Calculated properties

[B3LYP-D4/C-PCM] first transition state in the aqueous cleavage of the B-O bond of B(OH)2-OPO(OH)2 (a cluster model of borophosphosilicate glass) by F⁻, 3 further explicit waters, etchant at 1 mol/L, associative path; at this point: B-F forms and H transfer: interatomic distance r(B-O) for the bond to the departing group = 1.435 angstrom, absolute value of the imaginary frequency = 259 cm^-1, boron–fluorine separation along the forming bond = 1.988 angstrom, angle between the incoming and leaving groups at the reaction center = 96 degrees
[transition-state theory on optB88-vdW//r2SCAN+rVV10] Si(100)-(2×1), with one H on each dimer atom, reaction Ru(C6H6)(chd) → Ru(C6H6)* + chd (Ru(C6H6)(chd) = (benzene)(1,3-cyclohexadiene)ruthenium), 1.18 nm² cell, gas at 10 Pa (remark: r2SCAN+rVV10 missed its lab check on sticking probabilities; a lower path may exist; from a constrained structure, not a true saddle; the adsorbed product is no minimum; the products lie above the transition state; with estimated vibrations): log10 of the net rate per site in s⁻¹ at 150 °C, ignoring competing reactions = -10.6, log10 of the net rate per site in s⁻¹ at 250 °C, ignoring competing reactions = -8.7, log10 of the net rate per site in s⁻¹ at 350 °C, ignoring competing reactions = -7.4, log10 of the net rate per site in s⁻¹ at 450 °C, ignoring competing reactions = -6.4
[HSE06 ΔSCF on r2SCAN+rVV10 geometries] dehydrated amorphous SiO2 with strained, exposed Si sites and 1.4 free OH/nm², Al atom (in CH3AlCl; bonded to C and Cl, and to O of the surface) of reacted AlMe2Cl (split into CH3AlCl (on O) and CH3 (on Si)), adsorbed at a surface density of 0.69 × 10¹⁴ per cm² (remark: not checked against measurements; one small patch, and a learned potential made the glass; the surface is metastable, as it has a lower form; other products may be lower): ΔBE(Al 2p3/2) vs. Al bonded to 2 C and Cl in AlMe2Cl(g) = 0.47 eV
[RPBE + dilute-defect thermodynamics] scandium trialuminide (Pm-3m, no. 221), Sc_Al (remark: not checked against measurements): effective energy of formation of the defect at low temperature, stoichiometric crystal = 1.55 eV
[PBE0-D3(BJ)] gaseous Ti(C5Me5)(NEt2)3: minimum Ti-C distance from the central atom to a ligand = 2.416 angstrom, longest titanium-carbon distance from centre to ligand = 2.484 angstrom, r(Ti-N) between the central atom and the ligand = 1.934 angstrom, intrinsic atomic orbital charge on the central Ti = 1.30 e, q(Ti) of the central atom from Bader analysis = 2.04 e
[ωB97M-V with measured sublimation enthalpies and rev-vdW-DF2's formation energy of the solid] reaction Ti(N(CH3)2)4(g) + 4 SiHCl3(g) → TiSi2(s) + 2 SiCl4(g) + 4 CH3NCH2(g) + 2 H2(g) + 4 HCl(g) (remark: this method missed its lab check): ΔH_298K for the reaction = 6.70 eV
[optB88-vdW//rev-vdW-DF2] the reaction AlCpI* → AlI* + (Cp)* on Al-terminated γ-TiAl(110) (remark: the same calculation in rev-vdW-DF2 missed its lab check): Ea from the adsorbed reactant = 0.37 eV
[PBEsol on r2SCAN+rVV10 geometries] unsupported (001) nanosheet comprising 6 cationic layers of orthorhombic Pca21-HfO2, polar axis ∥ c, per 1×2 cell of 52 Å²: 2 OH⁻ on the positive face, 2 H⁺ on the negative face, 2 Sc-for-Hf substitutions, 1 O vacancy, with Sc in the surface cation layer at the positive end of the polarization (remark: not checked against measurements; sensitive to the arrangement of H): doping-induced shift of the vacuum level at the positive polar face relative to that at the negative polar face = -0.10 eV
[r2SCAN+rVV10//rev-vdW-DF2] SiCl* dissociation to Cl* and Si* on Si-terminated IrSi(011) (indexed with b < a < c) (remark: not checked against measurements): ΔrE for separately adsorbed species = -0.24 eV
[PBEsol] elemental ruthenium (P6_3/mmc, no. 194), F adatom on the (0001) surface, F coordinated to 1 edge Ru at the A step (close-packed, square microfacet) of the unreconstructed stepped (01-19) surface, 10.5 Å mean terrace width, A/B steps alternating, 1 F every 8.1 Å along the step (remark: not checked against measurements; on a coarse k-mesh; may be a saddle): energy relative to the most stable step site = 0.20 eV
[HSE06 on r2SCAN geometries] 3C-SiC:N (F-43m, [N] = 1.8×10²¹ cm⁻³, 3.7% of Si sites), periodic dopant array, charge state q = 0, cell fixed to the undoped r2SCAN lattice, local symmetry 3m, no SOC (remark: not checked against measurements; the valence band edge is ill-defined): calculated VBM-referenced mean energy of the in-gap impurity band (IB) for majority spin = 0.96 eV, calculated E_bottom(in-gap impurity band, majority spin) − EV = 0.54 eV, calculated top of the majority-spin in-gap impurity band relative to the VBM = 1.30 eV, occupied fraction of the impurity-derived majority-spin gap states = 100 %, N contribution to the majority-spin impurity band in the band gap = 34 %, weight on the first coordination shell of N of the majority-spin impurity band (IB) within the bandgap = 33 %
[scalar-relativistic LDA] an isolated pair of neutral V and As atoms, lowest electronic state found, relative to the separate atoms (remark: not checked against measurements): interatomic potential at 2 Å = -3.593 eV
[LDA] scandium-doped wurtzite AlN (33.3% of cation sites), (0001) film, in-plane biaxial strain 0%, a single quasi-random Al32Sc16N48 configuration (remark: the same calculation in r2SCAN+rVV10 missed its lab check): k_t² = 26.5 %
[r2SCAN] Sc-for-Al substitution at the CSL interface of Al3Sc(111) and WC-type TaN(0001) (N-terminated), one antisite in an interface area of 0.87 nm², surface-cell ratio 1:4, relative rotation 0°, mismatch accommodated in TaN (-1.6%, -1.6%) (remark: not checked against measurements; an idealized interface, with no sites tried inside the TaN; the conductor would break within itself first; the fracture surfaces are metastable): free-surface segregation energy from a substitutional site in bulk Al3Sc (negative if bound) (antisite atom on the TaN fracture surface) = -4.62 eV
[r2SCAN+rVV10] otherwise hydrogen-terminated 4H-SiC(0001) surface with steps one bilayer high, reaction C2H2(g) → C2H2* (addition to dangling bonds; one C atom bonds to the bare site) at a bare C atom at a step's edge, with an H-terminated C neighbour, 2.62 nm² supercell: TS distance between the two C atoms that become bonded = 2.26 angstrom, lower bound on ν_imag at the transition state = 377 cm^-1
[scalar-relativistic r2SCAN] single gas-phase pair of neutral N and Sb atoms, lowest electronic state found, relative to the separated-atom limit (remark: not checked against measurements): interatomic potential at 0.45 Å = 1015.1 eV, interatomic potential at 0.5 Å = 753.4 eV, interatomic potential at 0.6 Å = 425.4 eV, interatomic potential at 0.7 Å = 250.9 eV, interatomic potential at 0.8 Å = 154.6 eV, interatomic potential at 0.9 Å = 98.61 eV
[ωB97X-D3(BJ)] MoOCl3···CH3Cl product complex formed by gas-phase abstraction from MoOCl4 by CH3, calculated as a doublet: relative entropy at 298 K and 1 bar (vs. separated reactants) = -119.1 J/(mol K), Hirshfeld charge of the first reactant fragment = -0.16 e, net spin population on the first reactant fragment = 1.00
[r2SCAN molecular dynamics] pristine Pt(111), one impact of a neutral 14.3 eV Xe atom, incident angle 45° (0° = normal), undeflected path 0.44 Å from one Pt and 1.89 Å from a second, both in the top layer, sample at 0 K, depths referenced to the topmost host atom, negative outward (remark: one trajectory, not a mean): kinetic energy of the projectile at t = 1.3 fs = 14.37 eV, kinetic energy of the projectile at t = 16.5 fs = 14.40 eV, kinetic energy of the projectile at t = 30.6 fs = 14.41 eV, kinetic energy of the projectile at t = 44.8 fs = 14.27 eV, kinetic energy of the projectile at t = 59.1 fs = 13.51 eV, kinetic energy of the projectile at t = 74 fs = 11.65 eV
[r2SCAN+rVV10//rev-vdW-DF2] SiI2OCH(CH2N(CH3)2)(CH3)(ad) → dmap(ad) + SiI2(ad) on the Ni/Si termination of NiSi(111), dmap: 1-dimethylamino-2-propoxide (remark: the same calculation in rev-vdW-DF2 missed its lab check): Ea from the adsorbed reactant = 0.60 eV
[RPBE on r2SCAN geometries] elemental tantalum (Im-3m, no. 229), substitutional Al solute on the Ta site at a coherent (112) twin boundary, after shear displacement parallel to the boundary plane, starting from the ideal structure (remark: not checked against measurements; the reference site may not be converged): segregation energy at the site closest to the fault plane (negative = bound) = -0.098 eV
[HSE06-D3(BJ)//r2SCAN+rVV10] amorphous HfO2 with 6.7 OH per nm², reaction O-H* + HfCp(NMe2)3 → O-Hf(C5H5)(NMe2)2* + HNMe2 (HfCp(NMe2)3 = (cyclopentadienyl)tris(dimethylamido)hafnium) at a full inhibitor layer of butanethiol (bound by BuSH + OH* → C4H9S* + H2O; 3.3 per nm²), less one molecule per cell,, 1.19 nm² cell (remark: not checked against measurements; one patch of a glass that a learned potential made): reaction energy with the products still adsorbed, referenced to the separated reactants = -1.19 eV
[LC-ωPBE-D3(BJ)/SMD//B3LYP-D4] the aqueous cleavage of the Ge-Si bond of GeH(SiH3)2-SiH3 (a cluster model of SiGe) by OH⁻, 3 further explicit waters, etchant at 1 mol/L, direct path with no adduct (remark: this method missed its lab check; the change with temperature is unreliable; ωB97M-V's barriers for Ge and SiGe are far above those from measured etch rates): per-bond log10 TST rate (rate in s⁻¹) for 1 M etchant at T = 80 °C = -9.3
[optB88-vdW//rev-vdW-DF2] Mo((CH3)3CN)2 adsorbed on Mo(321) (remark: the same calculation in rev-vdW-DF2 missed its lab check): formation energy relative to Mo(s), CH4(g), NH3(g) and H2(g) = 1.92 eV
[r2SCAN+rVV10] unsupported (100) nanosheet comprising 6 cationic layers of orthorhombic Pca21-Hf0.5Zr0.5O2, c as the polar axis, Hf layers alternating with Zr layers, each surface carrying 2 adsorbed HF per 26 Å² (remark: not checked against measurements): percentage change from bulk in the separation of cation layers 1 and 2 (labelled from the positively polarised face) = 0.3 %, percentage change from bulk in the separation of cation layers 2 and 3 (labelled from the positively polarised face) = 0.0 %, percentage change from bulk in the separation of cation layers 3 and 4 (labelled from the positively polarised face) = 0.0 %, percentage change from bulk in the separation of cation layers 4 and 5 (labelled from the positively polarised face) = 0.0 %, percentage change from bulk in the separation of cation layers 5 and 6 (labelled from the positively polarised face) = 0.5 %